## H_i defect in amorphous In-Ga-Zn oxide, cation ratio In:Ga:Zn = 1:3:6, mean over 7 sites with 1 Ga + 1 Zn around the hydroxyl's O, Fermi level at the conduction band minimum, against ½H2
HSE06 results
remark: a learned potential made the glass; not checked against measurements
E$_f$ (q = +1): -0.44 eV

## amorphous InGaZnO$_4$ (a-InGaZnO$_4$), Zn atom (bonded to 4 O; 3.23 Å from the defect) at interstitial H (charge -1; as H on metal; nearest metals Ga at 1.7 Å, Zn at 1.7 Å, Zn at 2.8 Å, Ga at 3.1 Å and Zn at 3.2 Å)
r2SCAN results
remark: such values missed their lab check; a learned potential made the glass; usually not the lowest form at this charge
⁶⁷Zn quadrupole coupling C_Q (eQV_zz/h): -16.7 MHz
EFG asymmetry parameter η: 0.77

## Ti on an outer site of S in free-standing monolayer TiS3
rev-vdW-DF2 results
remark: depends on the cell's size; such values missed their lab check
(-/0) charge transition level above the VBM: 0.47 eV
(-/0) charge transition level below the CBM: -0.17 eV
vacuum-referenced (0/-1) charge transition level: -5.11 eV

## amorphous SiO2 with 4.1 OH per nm², reaction O-H* + HfCp2Cl2 → O-Hf(C5H5)2Cl* + HCl (HfCp2Cl2 = dichlorobis(cyclopentadienyl)hafnium), 1.45 nm² cell
ωB97M-V//r2SCAN+rVV10 results
remark: r2SCAN+rVV10 missed its lab check on barriers; a lower path may exist; one patch of a glass that a learned potential made; the slab has a lower form
transition-state energy relative to the separated reactants: -0.43 eV